Calculated properties

formula & case & functional & remark & IR band intensity per simulation cell (electric field along the surface normal) [km/mol] \\
\hline
germanium (100)-(2×1) surface with one OH group and one hydrogen atom per dimer and the groups lined up on one side of the row & band of the O-H stretch of OH bonded to Ge (one mode per cell) at the reacting site after the step O-H* + SiMe3(NMe2) → O-SiMe3* + HNMe2, simulation cell of 1.3 nm² & DFT-PBEsol & not checked against measurements; the product may have lower forms & 21 \\
OH-terminated α-cristobalite SiO2(101) with 4.9 single Si-OH groups per nm² & band of the scissor of NH2 bonded to Mo (one mode per cell) at the reacting site after the step O-MoCl4* + NH3 → O-MoCl3(NH2)* + HCl (earlier: MoCl5 binds at O-H and loses Cl as HCl), simulation cell of 1.6 nm² & r2SCAN+rVV10 & not checked against measurements; the product may have lower forms & 0.3 \\